Simulation summary

crystal; space group; case; functional; remark; cell spin magnetic moment [μB]; maximum spin magnetic moment on a single atom [μB]
ScSbSeTe2; -; neutral Te-on-Sb antisite in a sheet, 35-atom cell; DFT-PBEsol; -; 1; 0.189
ordered CdTe0.75Se0.25; P-43m, cubic; neutral point defect Cd_i, 32 atoms/cell; DFT-PBEsol; doubtful; 0.248; 0.061
Al2Co3GeO8; Imm2, orthorhombic; neutral point defect V_O (next to 2 Al and 2 Co), 28 atoms/cell; DFT-PBE; -; 2.204; 2.414
ordered CdS0.2Te0.8; Cm, monoclinic; point defect Bi_Te (site 1 of 4), 1 in every 12 substituted; DFT-PBE; doubtful: the moment doesn't fit the electron count, so bands are partly filled on this k-mesh; 0.558; 0.129
NbGaS2Se2; Pm, monoclinic; neutral point defect V_Ga, 24 atoms/cell; DFT-r2SCAN; -; 0.998; 0.215
zinc-blende aluminum arsenide; -; neutral point defect V_Al, 54 atoms/cell; DFT-PBEsol; doubtful: the moment doesn't fit the electron count, so bands are partly filled on this k-mesh; 1.25; 0.092
TaNbO5; P21/m; neutral Ta vacancy, 28-atom cell; DFT-r2SCAN; -; 5; 0.934
ordered Ge0.25Si0.75O2; Immm, orthorhombic; point defect Ag_Si (site 1 of 2), 1 in every 9 substituted; PBEsol+D3(BJ); doubtful; 0.332; 0.124